First-principles data

Q: What does r²SCAN+rVV10 give for YBaI5 (space group P2_1/m)?
A: The mass per unit volume is 4.87 g/cm3, the E_compound − E_competing phases is 73 meV atom⁻¹ and the cohesive energy per atom is 3.73 eV atom⁻¹.

Task: estimate the DFT (r2SCAN) result for B2 GaCo.
Answer: mass per unit volume 9.17 g/cm3, E_compound − E_competing phases -13 meV atom⁻¹, cohesive energy per atom 3.97 eV atom⁻¹ and DOS at EF 0.31 per eV per atom

Q: What does VASP (PBEsol, Makov-Payne) give for fourfold vacancy beside Sr in HfO2 at Δμ(O) = −1.9 eV?
A: The thermal trap depth of the first electron is 1.23 eV.

Task: estimate the DFT (r2SCAN) result for ZrPbKF7 (space group Cmcm).
Answer: formation energy from the elements -3.41 eV atom⁻¹

Q: What does r²SCAN+rVV10 give for Th2N2ICl (space group P4mm) (face: (0 0 1))?
A: The surface energy weighted by Wulff facet area fractions is 0.51 J/m2, the dominant facet family's share of the equilibrium crystal shape (ECS) area is 69 %, the particle flatness (Wulff model) is 4.85, the elongation of the Wulff polyhedron is 1, the sphericity of the Wulff shape is 0.64 and the ΔEf (5 nm particle) is -2.128 eV atom⁻¹.

Task: estimate the RPBE result for the (10-10) surface of SrNi3Zn2 (space group P6/mmm).
Answer: dissociative adsorption barrier of gas-phase NH3 (RPBE) 0.20 eV, dissociation barrier of adsorbed NH3 (RPBE) 0.64 eV, transition-state energy ETS for dissociative adsorption of NH3 with the RPBE functional 0.20 eV, DFT-RPBE adsorption energy Ead of molecularly adsorbed NH3 -0.45 eV and final-state energy EFS for NH3 dissociation (adjacent fragments, RPBE) -1.15 eV

Task: estimate the DFT (r2SCAN) result for ZnAl2Rh2O7 (space group P-1).
Answer: compression modulus 185 GPa

Q: What does RPBE give for the (110) surface plane of CoBaN (space group Cmcm)?
A: The RPBE adsorption energy of N is 0.28 eV.

Task: estimate the DFT (PBEsol) result for L21 CrRu2Ge.
Answer: V/N 13.1 A^3/atom

Q: What does DFT (r2SCAN) give for GaAgCa2 (space group Amm2)?
A: The V/N is 26.4 A^3/atom.

Q: What does HSE06+D3 give for BiLi2K (space group Fm-3m)?
A: The calculated bandgap energy is 1.81 eV.

Task: estimate the DFT (r2SCAN) result for SrMnO3 (space group Pm-3m).
Answer: total magnetic moment per atom 0.00 μB per atom

Q: What does HSE06 defect energies in mass action give for MoSe2 containing 10^16.77 Nb atoms/cm³, grown at 440 °C and anion richness 0 (0 = anion-poor, 1 = anion-rich)?
A: The log₁₀ of the hole density in cm⁻³ is 16.46, the log₁₀ of the solubility C_sol in cm⁻³ is 19.53 and the dopant chemical potential relative to saturation is -0.669 eV.

Q: What does r²SCAN+rVV10 give for sodium hexachlorostannate (space group R3)?
A: The V/N is 25.5 A^3/atom.

Q: What does DFT (r2SCAN) give for HgYP3O9 (space group P-6c2)?
A: The r2SCAN high-frequency relative permittivity is 2.58.

Q: What does HSE (25% exact exchange in Si, 33% in Ge) defect energies with mass action give for Si, doped with 10^19.3 cm⁻³ B, grown at 1200 °C?
A: The log₁₀ of the hole density in cm⁻³ is 19.30, the log₁₀ of the solubility C_sol in cm⁻³ is 19.68 and the dopant chemical potential relative to saturation is -0.172 eV.